First-principles data

Calculations on the (201) surface plane of tetragonal BiNi2Th2 in P4/mbm, no. 127 (spin-paired calculation) with DFT (r2SCAN) yield a surface energy of 1.00 J/m².
With DFT (r2SCAN), we obtain for the (0001) surface plane of hexagonal W3TaAgS8 in P6_3/mmc, no. 194 (remark: may be polar) a surface energy of 0.35 J/m².